Calculated properties

| compound | symmetry | system | functional | remark | result | measured |
|---|---|---|---|---|---|---|
| Hf4AlGeC2 | P-6m2 | - | SCAN | - | density of states within about 0.2 eV of the Fermi level 0.342 states/eV per atom | - |
| BiP6 | C2/m | +1.5% uniaxial strain along [001] | GGA-PBEsol | - | lattice constant a 10.72 Å; lattice constant b 3.464 Å; lattice constant c 8.604 Å; density 5.045 g/cm³; mean distance to the nearest neighbour 2.355 Å; shortest distance from P to its first shell of neighbours 2.233 Å | - |
| Zn3CdSe2Te2 | Pm, No. 6 | - | r²SCAN | - | computed band gap 1.09 eV | - |
| VTbDyB2 | Pnma, No. 62 | - | GGA-PBE | - | formation energy 0.10 eV/atom | - |
| B1 InSb | - | under uniaxial strain of +1% in the [111] direction, other dimensions fixed | GGA-PBEsol | - | energy relative to the unstrained cell 0.416 meV/atom; uniaxial stress, positive in tension 0.571 GPa | - |
| Fe2GeS2Se | Pc, No. 7 | uniaxial strain ε = -0.8% along [001] | GGA-PBEsol | - | electron effective mass 1.16 m_e | - |
| AlB3As4 | P-43m, No. 215 | - | PET-OMat-S (machine-learned potential) | - | volume 16.4 Å³/atom | - |
| GaSe | - | 2D form, +0.8% uniaxial strain along the shortest lattice vector | PET-MAD-S 1.6+D3(BJ) (machine-learned potential) | - | energy relative to the unstrained cell 0.453 meV/atom; uniaxial stress, positive in tension 0.586 N/m | - |
| GaMnNi2 | Fm-3m, No. 225 | - | GGA-PBE | - | density of states within about 0.2 eV of the Fermi level 0.663 states/eV per atom; mean Fermi velocity 4.364 10⁵ m/s; spin polarisation near the Fermi level -34.91 %; largest spin moment on one atom 3.589 μB | ordered moment 2.74 μB (L2_1, for Mn, extrapolated to 0 K, polarised neutron scattering) |
| Zr2SrBaO6 | P4/mmm, No. 123 | under an applied pressure of 4.5 GPa | GGA-PBEsol | - | volume 13.9 Å³/atom | - |
| Zn2Ti | P63/mmc, No. 194 | - | GGA-PBEsol | - | magnetic moment 0.00 μB/atom | - |
| SnInAg6 | P4/mmm, No. 123 | (001)-plane biaxial strain: +3%, cell clamped out of plane | GGA-PBE | - | mean in-plane stress, positive in tension 3.898 GPa | - |
| Zr3Ag | Pm-3m | -1.5% biaxial strain in the (001) plane | AM05 | - | lowest optical phonon at the zone centre (negative if imaginary) 116.3 cm⁻¹ | - |
| Zn3Mg2O5 | I-4m2, No. 119 | under an applied pressure of 3 GPa | LDA | - | volume 11.4 Å³/atom | - |
| MoTiGe | R3m, No. 160 | - | LDA | - | density of states within about 0.2 eV of the Fermi level 0.980 states/eV per atom; mean Fermi velocity 2.932 10⁵ m/s | - |
| L11 CuNi | R-3m, No. 166 | - | GGA-PBEsol | doubtful | density of states within about 0.2 eV of the Fermi level 0.837 states/eV per atom; spin polarisation near the Fermi level -21.68 % | - |
| Au3KS2 | C2/m, No. 12 | - | GGA-PBEsol | - | electron effective mass 0.37 m_e | - |
| GaInSeTe | Fmmm, No. 69 | - | GGA-PBE | - | lattice constant a 6.633 Å; lattice constant b 11.74 Å; lattice constant c 11.98 Å; density 5.568 g/cm³; mean distance to the nearest neighbour 2.735 Å | - |
| Sr2H2ClBr | P4mm, No. 99 | uniaxial strain ε = -1.6% along [100] | GGA-PBEsol | - | volume 19.8 Å³/atom | - |
| CrNbTe4 | - | sheet, +4% biaxial strain in its plane | GGA-PBE | - | density of states within about 0.2 eV of the Fermi level 0.447 states/eV per atom; spin polarisation near the Fermi level -3.83 %; largest spin moment on one atom 2.811 μB; mean in-plane stress, positive in tension 1.877 N/m | - |
| MoReS2Se2 | P3m1 | - | rSCAN | doubtful: it includes the strain energy of another functional's geometry | formation energy -0.53 eV/atom | - |
| Fe12LaB6 | R-3m, No. 166 | - | GGA-PBE | - | lattice constant a 9.617 Å; lattice constant c 7.474 Å | a = 9.631 Å (SrNi12B6 type, 298 K) |
| RuMo | P4/mmm, No. 123 | - | PET-OMat-S (machine-learned potential) | - | volume 14.8 Å³/atom | - |
| Ag2InScO4 | P-3m1 | +1% biaxial strain in the (0001) plane | optB88-vdW | - | computed smallest direct gap 1.646 eV | - |
| HgCdBr4 | - | 2D form, +0.8% in-plane uniaxial strain perpendicular to the shortest lattice vector | CHGNet 0.3.0 (machine-learned potential) | doubtful: it relaxed to a cell whose proportions differ from the given one's by over 8% | energy relative to the unstrained cell 0.058 meV/atom; uniaxial stress, positive in tension 0.043 N/m | - |
| AlGaP2 | R3m, No. 160 | uniaxial strain ε = -1.5% along [1-100] | PET-OMAD-S (machine-learned potential) | - | energy relative to the unstrained cell 1.685 meV/atom; uniaxial stress, positive in tension -1.755 GPa | - |
| Ti2Zr3HfN6 | Amm2, No. 38 | (001) plane strained biaxially by -3% | r²SCAN | - | volume 10.8 Å³/atom | - |
| Ge2Zr3O10 | R-3m, No. 166 | under an applied pressure of 2 GPa | PW91 | - | electron effective mass 1.16 m_e | - |
| Pd8CoFe3 | P2/m, No. 10 | - | PET-OMat-S (machine-learned potential) | without LO-TO splitting | highest zone-center phonon 219 cm-1 | - |
| InGaS2 | P-6m2 | +1.5% biaxial strain in the (0001) plane | PBE+D3(BJ) | - | energy relative to the unstrained cell 3.177 meV/atom; mean in-plane stress, positive in tension 1.540 GPa | - |
| Sn8S3Se3Te2 | Pm | +3% uniaxial strain along [100] | rev-vdW-DF2 | - | energy relative to the unstrained cell 1.543 meV/atom; uniaxial stress, positive in tension 0.597 GPa | - |
| Ga2PAs | Pmn21, No. 31 | uniaxial strain ε = +1.6% along [010] | GGA-PBEsol | - | energy relative to the unstrained cell 1.958 meV/atom; uniaxial stress, positive in tension 1.926 GPa | - |